- prereaction complex for the ligand exchange IrHF5(g) + BH3(g) → IrH2F4(g) + BH2F(g), total spin 3/2: ωB97X-D3(BJ) r_B–F (bond formed during the reaction) 1.53 Å, Mayer bond index of the B-F bond that the reaction creates 0.60